PET-MAD-S 1.6 (machine-learned potential) predicts that BiLuO4 [P21/c] (-1% strain applied along the [001] axis) has an elastic strain energy of 0.790 meV per atom and a uniaxial tensile stress (negative in compression) of -1.978 GPa.

r²SCAN gives Zn2YO6 [P-31m] a mass density of 4.904 g/cm³, a mean nearest-neighbour distance of 1.980 angstrom, an a of 4.986 angstrom, a unit cell dimension c of 4.964 angstrom and an average nearest-neighbor distance at the 6-coordinate Zn site of 1.941 angstrom.